{"compound": "Sc2Ga3HO6F", "space_group": "P2/m", "method": "DFT-r2SCAN", "total magnetic moment per atom [μ_B/atom]": 0.00}
{"compound": "NaPd3Pb5", "space_group": "P6/mmm", "method": "DFT-r2SCAN", "B0 [GPa]": 46}
{"compound": "rock-salt SrTe", "space_group": "Fm-3m", "system": "wavelength: 589", "method": "HSE06 with independent particles, at 589 nm", "real part of the refractive index at 589 nm from HSE06 bands (provided the direct gap exceeds the photon energy)": 2.46, "optical birefringence at λ = 589 nm calculated from HSE06 bands (provided ħω is below the direct bandgap)": 0.000}
{"compound": "Sc7O2N5", "space_group": "C2/m", "method": "DFT-r2SCAN", "B0 [GPa]": 207}
{"compound": "InSb10Te", "space_group": "P3m1", "method": "r2SCAN+rVV10", "total magnetic moment per atom [μ_B/atom]": 0.00}
{"compound": "Ca2Pd2Pt2P3", "space_group": "I-4m2", "method": "the bands' velocities (r2SCAN, with PBEsol's spin-orbit correction)", "ħω_p (r2SCAN, incl. any SOC correction) [eV]": 3.24}
{"compound": "Nb2VGa2", "space_group": "P4/mbm", "method": "r2SCAN+rVV10", "volume [Å³ per atom]": 15.9}
{"compound": "Mn5N3", "space_group": "I4/mmm", "method": "DFT-r2SCAN", "mass density [g/cm³]": 6.07, "energy above the lowest-energy combination of other phases [meV atom⁻¹]": 7, "cohesive energy Ec [eV per atom]": 4.36, "N(EF) [per eV per atom]": 0.33}